First-principles data

Q: What does PBEsol+D3(BJ) give for C$_{32}$H$_{22}$CuN$_{8}$O$_{4}$S$_{4}$ (P1) (at 2 GPa)?
A: The largest on-site spin moment is 0.315 μB.

Task: estimate the r2SCAN-L result for F$_{6}$MgMnRb$_{2}$ (Fm$\bar{3}$m) (ferromagnetic (111) sheets with alternating magnetization).
Answer: largest on-site spin moment 4.608 μB

Q: What does r²SCAN give for CoF$_{6}$Ru (P312)?
A: The largest on-site spin moment is 2.823 μB.

Q: What does PBEsol give for MnNa$_{2}$Se$_{4}$Sn (I$\bar{4}$) (+2.4% [001] uniaxial strain)?
A: The largest on-site spin moment is 4.105 μB, the strain energy is 0.121 meV per atom and the σ (uniaxial, tension positive) is 0.086 GPa.

Q: What does HSE06 give for AgCr$_{3}$Se$_{8}$ (C2/m) (magnetic ordering: ferromagnetic)?
A: The largest on-site spin moment is 3.223 μB.

Q: What does r2SCAN+rVV10 give for I$_{4}$MgV (P2/m)?
A: The largest on-site spin moment is 2.652 μB.

Q: What does PBE+U give for FeLa$_{2}$O$_{5}$Sr (I4/mcm)?
A: The largest on-site spin moment is 3.660 μB.

Task: estimate the LDA+U result for F$_{6}$HfMn (Fm$\bar{3}$m) (noncoplanar tetrahedral spin state).
Answer: largest on-site spin moment 4.678 μB and energy difference ΔE with respect to the FM-initialised solution -1.245 meV per Mn atom